We ran r²SCAN on scheelite WCaO<sub>4</sub> and found that its band gap's slope at 300 K (by vibrations at a fixed lattice) is -1.03 meV/K, its band gap's zero point shift (by vibrations at a fixed lattice) is -691 meV and its band gap's shift at 300 K (by vibrations at a fixed lattice) is -853 meV.
We ran r²SCAN+rVV10 and r²SCAN on InRbS<sub>2</sub> (I4/mcm) and found that its mean longitudinal polar phonon is 31 meV.
We ran r²SCAN+rVV10 on ScPSe2S2 (P-1) (at 300 K) and found that its frequency below which heat is carried in 100 nm grains (50%) is 41 cm-1 and its frequency below which heat is carried in 100 nm grains (90%) is 110 cm-1.
We ran r²SCAN+U on MnCoNd<sub>2</sub>O<sub>6</sub> (P2<sub>1</sub>/c) (evaluated at temperature T = 300 K) and found that its lattice thermal conductivity (a) is 6.2 W/(m K), its lattice thermal conductivity (b) is 4.8 W/(m K) and its lattice thermal conductivity (c) is 6.6 W/(m K).